{"compound": "orthorhombic LaAuZn2", "space_group": "Amm2", "method": "r2SCAN", "mean atomic volume [Å3/atom]": 20.6}
{"compound": "tetragonal Y2CrGaC", "space_group": "P4/mmm", "method": "r2SCAN", "electronic density of states at the Fermi level N(E_F) [per eV per atom]": 0.45}
{"compound": "tetragonal Y4SbTe3", "space_group": "I4/mmm", "method": "r2SCAN+rVV10", "average QTAIM charge of Y [e]": 1.66, "average QTAIM charge of Sb [e]": -1.92, "average QTAIM charge of Te [e]": -1.57}
{"compound": "monoclinic Na2La2PaSe6", "space_group": "C2/m", "method": "r2SCAN+rVV10", "heat of formation [eV atom⁻¹]": -1.88}
{"compound": "Zr6CBi", "space_group": "R-3", "method": "r2SCAN", "bulk modulus [GPa]": 109}
{"compound": "Hf5Ge3", "space_group": "P63/mcm", "method": "r2SCAN", "N(E_F) including spin-orbit coupling [per eV per atom]": 0.39}
{"compound": "monoclinic K3Hg2SbO6", "space_group": "C2/m", "method": "r2SCAN shifted to the HSE06 gap", "refractive index at 31° from [001] at a wavelength of 589 nm": 1.90, "refractive index for 589 nm light polarised parallel to the b-axis": 1.97, "refractive index at 589 nm for light polarized at 19° to a": 2.16}
{"compound": "orthorhombic BaAu2Ga", "space_group": "Pnma", "method": "r2SCAN", "N(E_F) including spin-orbit coupling [per eV per atom]": 0.25}
{"compound": "trigonal PbMnPtO6", "space_group": "P-31c", "method": "r2SCAN", "mean atomic volume [Å3/atom]": 11.4}
{"compound": "UAmO4", "space_group": "R-3m", "method": "r2SCAN+U", "in-plane (ab) electron effective mass [m_e]": 3.2, "electron effective mass along c [m_e]": 12}
{"compound": "orthorhombic TiZn16", "space_group": "Cmcm", "method": "r2SCAN", "bulk modulus [GPa]": 96}
{"compound": "Na2UPuBr8", "space_group": "P2/m", "method": "r2SCAN+U", "number of electrons in occupied 6d states per U atom": 1.7, "number of electrons in occupied 5f states per U atom": 3.2, "normalized first moment of the occupied U 5f projected density of states about the VBM [eV]": -0.21, "number of electrons in occupied 6d states per Pu atom": 1.8, "number of electrons in occupied 5f states per Pu atom": 5.3, "normalized first moment of the occupied Pu 5f projected density of states about the VBM [eV]": -1.88}
{"compound": "monoclinic K3CaCe2S6", "space_group": "C2/m", "method": "r2SCAN+rVV10", "distance between the nearest cerium and sulfur atoms [Å]": 2.79, "distance between the nearest calcium and sulfur atoms [Å]": 2.86, "distance between the nearest potassium and sulfur atoms [Å]": 3.16}
{"compound": "monoclinic NaCa2InCl8", "space_group": "P2/m", "method": "r2SCAN+rVV10", "number of electrons in occupied 5s states per In atom": 0.8, "normalized first moment of the occupied In 5s projected density of states about the VBM [eV]": -6.11, "number of electrons in occupied 5p states per In atom": 1.4, "number of electrons in occupied 3p states per Cl atom": 5.6, "normalized first moment of the occupied Cl 3p projected density of states about the VBM [eV]": -1.18}
{"compound": "orthorhombic Ni3Zn5", "space_group": "Cmmm", "method": "r2SCAN", "L* value": 73, "redness (a*)": 8, "b* (CIELAB color)": 2, "chroma C*": 8}
{"compound": "tetragonal FeCo2InN", "space_group": "P4/mmm", "method": "r2SCAN", "logarithmic volume derivative of the magnetic moment": 0.74, "bulk modulus (K) [GPa]": 199}
{"compound": "orthorhombic Pd7Au3Zn2", "space_group": "Fmmm", "method": "r2SCAN", "450 nm reflectance [%]": 53, "550 nm reflectance [%]": 58, "633 nm reflectance [%]": 62, "650 nm reflectance [%]": 62}
{"compound": "EuNpO3", "space_group": "Pnma", "method": "r2SCAN+U", "average QTAIM charge of Eu [e]": 1.64, "average QTAIM charge of Np [e]": 2.41, "average QTAIM charge of O [e]": -1.35}
{"compound": "tetragonal CoNi2PdN", "space_group": "P4/mmm", "method": "r2SCAN", "volume magnetization μ_0M [T]": 0.72, "spin polarization of the density of states at the Fermi level [%]": -73}
{"compound": "Sr2SnGe2", "space_group": "P4/mbm", "method": "r2SCAN", "450 nm reflectance [%]": 51, "550 nm reflectance [%]": 53, "633 nm reflectance [%]": 51, "650 nm reflectance [%]": 51}
{"compound": "triclinic Fe2InSnO6", "space_group": "P1", "method": "r2SCAN+U", "elastic constant C24 [GPa]": 5.1, "elastic constant C25 [GPa]": -2.7, "elastic constant C26 [GPa]": -2.3, "elastic constant C34 [GPa]": 2.4, "elastic constant C35 [GPa]": -3.7, "elastic constant C36 [GPa]": -1.6}
{"compound": "tetragonal Ta2Nb5Sn", "space_group": "I4/mmm", "method": "r2SCAN", "elastic constant C11 [GPa]": 256, "elastic constant C12 [GPa]": 125, "elastic constant C13 [GPa]": 146, "elastic constant C33 [GPa]": 228, "elastic constant C44 [GPa]": 55.9, "elastic constant C66 [GPa]": 44.8}
{"compound": "triclinic YZr4O9", "space_group": "P1", "method": "r2SCAN", "elastic constant C44 [GPa]": 96.1, "elastic constant C55 [GPa]": 65.3, "elastic constant C66 [GPa]": 57.8, "elastic constant C14 [GPa]": 4.1, "elastic constant C15 [GPa]": 26.6, "elastic constant C16 [GPa]": -1.3}
{"compound": "hexagonal Zr2Mn3Ru", "space_group": "P63/mmc", "method": "r2SCAN", "Mn NQCC (absolute value) [MHz]": 18.6, "highest zero-field quadrupole resonance frequency of the Mn nuclei [MHz]": 5.30, "ruthenium electric field gradient (V_zz) [×10²¹ V/m²]": -1.62, "quadrupole asymmetry parameter for ruthenium": 0.09, "Ru NQCC (absolute value) [MHz]": 18.0, "highest zero-field quadrupole resonance frequency of the Ru nuclei [MHz]": 5.39}